InAl5P6 [C222], -2.25% biaxial strain in the (001) plane
functional: DFT-PBEsol
atomic volume: 20.7 A^3/atom

Cs2NiTeO6 [P-3m1, #164]
functional: DFT-PBEsol
remark: doubtful
CBM effective mass: 5.21 mₑ

Rb2CoF6 [Fm-3m, #225]
functional: DFT (LDA)
net magnetic moment μ: 0.11 μB/atom

TaAu5 [P4/mmm, #123]
functional: DFT-r2SCAN
electronic DOS in a window of about ±0.2 eV centered on the Fermi energy: 0.424 states/eV per atom

AlNbO4 [P2_12_12, #18], (100)-plane biaxial strain: -0.5%
functional: DFT-PBEsol
ε(0): 46.5
observed: unstrained AlNbO4 (C2/m): static permittivity 12 (ceramic, at microwave frequency)

PNi2GaO6 [R3, #146]
functional: MACE-MPA-0 (machine-learned potential)
minimum optical phonon frequency ω_min at the Γ point (imaginary modes negative): 158.2 cm-1

C2H8N4O3 [P21/c], at 2 GPa
functional: PET-OMat-S+D3(BJ) (machine-learned potential)
remark: without LO-TO splitting
highest Γ-point phonon frequency: 3443 cm-1

TiMo3W2PtAl [Pm]
functional: DFT-HSE06
enthalpy of formation: -0.18 eV atom⁻¹